DFT results

Calculations on FePd6Bi (Fm-3m) with DFT-r2SCAN yield a shear modulus of elasticity of 57 GPa and a Young modulus of 153 GPa.